{"formula": "Ba4H4IBr3", "sg": "I4mm", "xc": "HSE06", "calculated lowest direct band-gap energy E_dir [eV]": 4.083}
{"formula": "MgHg3ZnTe5", "sg": "R3m", "case": "at 6 GPa", "xc": "r2SCAN", "calculated lowest direct band-gap energy E_dir [eV]": 0.482}
{"formula": "Ca2ICl3", "sg": "Cm", "xc": "DD-r2SCANH", "calculated lowest direct band-gap energy E_dir [eV]": 6.987}
{"formula": "CuPt-ordered GaAlAs2", "sg": "R3m", "case": "-1.5% biaxial strain in the (0001) plane", "xc": "PBEsol", "calculated lowest direct band-gap energy E_dir [eV]": 0.936}
{"formula": "CaC2-type barium peroxide", "xc": "HSE06", "calculated lowest direct band-gap energy E_dir [eV]": 3.747}
{"formula": "Sr2SiGeO6", "sg": "P2_1", "case": "lattice fixed to that of Ba2SiGeO6", "xc": "HSE06", "calculated lowest direct band-gap energy E_dir [eV]": 5.384}
{"formula": "cadmium yttrium selenide CdY4Se7", "sg": "Cm", "case": "lattice fixed to that of MgY4Se7", "xc": "mBEEF", "calculated lowest direct band-gap energy E_dir [eV]": 1.704}
{"formula": "rubidium aluminum silicide RbAlSi", "sg": "P-6m2", "xc": "AM05", "calculated lowest direct band-gap energy E_dir [eV]": 0.754}